[PET-MAD-S 1.6 (machine-learned potential)] MgCdO2 [I-42d]: incompressibility = 114 GPa
[r2SCAN+SOC] MnBiSbO6 [P312]: net magnetic moment μ = 0.55 Bohr magnetons per atom
[HSE06 hybrid DFT] Ba3GeO5 [P-43m]: electron effective mass = 0.40 m_e
[r2SCAN+D3(BJ)-ATM] SrCuGe [P63/mmc], +0.8% (11-20) biaxial strain: volume per atom = 23.3 A^3/atom
[optB88-vdW] Sn2TiS3Se3 [P3m1] (remark: doubtful): electron effective mass = 0.77 m_e
[r2SCAN meta-GGA] Ca3AlGa2Si2NbO14 [C2], +1% uniaxial strain along [100], other dimensions held: ε(0) = 20.5
[SevenNet-0 (machine-learned potential)] ZrRuPdSi2 [I-4m2]: incompressibility = 169 GPa
[vdW-DF3-opt2] SnGeC [P3m1]: density of electronic states g(E) within roughly 0.4 eV on either side of the Fermi level = 0.313 states/eV per atom